{"formula": "orthorhombic NbW2MoSi8", "sg": "Cmmm, no. 65", "case": "+3% biaxial strain in the (100) plane", "xc": "DFT-r2SCAN", "remark": "doubtful: the average over energy may be far from the value at the Fermi level itself, and can even change the other way", "near-Fermi-level density of states (DOS, window half-width ≈ 0.4 eV) [states/eV per atom]": 0.235}
{"formula": "cubic Au2NiAg", "sg": "F-43m, no. 216", "case": "on the lattice of Cu2NiAg", "xc": "DFT-r2SCAN", "magnetic moment per atom [μB per atom]": 0.00}
{"formula": "orthorhombic MgZn5Te6", "sg": "Pmm2, no. 25", "xc": "PET-OMAD-S (machine-learned potential)", "bulk elastic modulus [GPa]": 46}
{"formula": "trigonal W3MoS2Se6", "sg": "P3m1, no. 156", "case": "+1.6% biaxial strain in the (0001) plane, other dimensions held", "xc": "GLLB-SC", "electron effective mass m* [mₑ]": 0.66}
{"formula": "CuGaBr4", "case": "2D slab", "xc": "DFT-PBE", "average nearest-neighbor distance [Å]": 2.582, "height difference Δz between the highest and lowest atoms [Å]": 3.045, "a [Å]": 3.809, "lattice constant b [Å]": 6.623, "average nearest-neighbor distance at the 6-coordinate Cu site [Å]": 2.682}
{"formula": "trigonal In4ScBAs5N", "sg": "P3m1, no. 156", "xc": "DFT (LDA)", "calculated Eg [eV]": 0.00}
{"formula": "monoclinic In5AlP6", "sg": "Cm, no. 8", "xc": "DFT-r2SCAN", "E_form [eV/atom]": -0.42}
{"formula": "L21 Co2MnTi", "xc": "DFT-PBE", "calculated Eg [eV]": 0.00}
{"formula": "SnSi4", "sg": "Cm", "case": "+2.4% biaxial strain in the (001) plane", "xc": "HSEsol", "calculated minimum direct band gap [eV]": 0.643}
{"formula": "orthorhombic IrCo3Si8", "sg": "Cmmm, no. 65", "xc": "GFN1-xTB (tight binding)", "average volume per atom [A^3/atom]": 14.4}
{"formula": "CoNiSi2", "sg": "P4/mmm", "case": "-2.4% biaxial strain in the (100) plane", "xc": "DFT (LDA)", "near-Fermi-level density of states (DOS, window half-width ≈ 0.2 eV) [states/eV per atom]": 0.524, "ΔE vs. the undeformed cell [meV atom⁻¹]": 4.149, "mean in-plane stress σ∥ (positive = tensile) [GPa]": -2.113}
{"formula": "trigonal TiSi2C3", "sg": "P3m1, no. 156", "xc": "PET-OMat-S (machine-learned potential)", "average volume per atom [A^3/atom]": 11.4}
{"formula": "tetragonal Ni2SbBr", "sg": "P-4m2, no. 115", "xc": "DFT-PBEsol", "remark": "without LO-TO splitting", "ω_max(Γ) [cm^-1]": 276}
{"formula": "hexagonal Tl", "sg": "P63/mmc, no. 194", "case": "at 4.5 GPa", "xc": "DFT (LDA)", "near-Fermi-level density of states (DOS, window half-width ≈ 0.2 eV) [states/eV per atom]": 0.406, "average Fermi velocity [10⁵ m/s]": 11.80, "direction-averaged Drude plasma frequency [eV]": 8.225, "ab-plane unscreened plasma frequency [eV]": 7.703, "ωp ∥ c [eV]": 9.181, "orientationally averaged ρλ figure of merit [10⁻¹⁶ Ω m²]": 10.04}
{"formula": "LiHg3Ga3Bi", "sg": "P4mm", "xc": "DFT-PBEsol", "calculated density [g/cm3]": 9.967, "average nearest-neighbor distance [Å]": 2.882, "a [Å]": 4.169, "c-axis lattice parameter [Å]": 9.845, "average nearest-neighbor distance at the 13-coordinate Hg site [Å]": 3.340}
{"formula": "tetragonal SrCaZr2O6", "sg": "P4/mmm, no. 123", "xc": "r2SCAN+rVV10", "E_form [eV/atom]": -3.58}